{"formula": "wurtzite GaN", "sg": "P63mc", "case": "Si_Ga-V_Ga complex, charge -1, spin 1/2, about C1 symmetry, nucleus: Ga with 4 N at 1.92 to 1.96 Å, 1.92 Å from the atom with the most spin, the lower in isotropic coupling's size of 2 such", "xc": "DD-PBE0 on HSE06 geometries", "C_Q(⁶⁹Ga) [MHz]": 14.3, "N↑ − N↓ in the atom's Voronoi cell [electrons]": -0.005}